DFT results

clean Cu2O(111) surface, surface Cu atom (bonded to H and O; 0.8 Å below the adsorbate-free surface's top heavy atom) beside reacted SiH3(NiPr2) (split into C6H16NSi (on Cu and O) and H (on Cu)), adsorbed at an areal density of 0.81/nm²
functional: PBEsol ΔSCF on r2SCAN+rVV10 geometries
remark: its lab check passed, but had no case like this; another termination may be more stable; the surface is metastable, as it has a lower form; includes a rearrangement of the slab; other products may be lower; less sure for a transition metal in a compound
core-level Cu 2p3/2 binding-energy shift (relative to the substrate's own line): 0.49 eV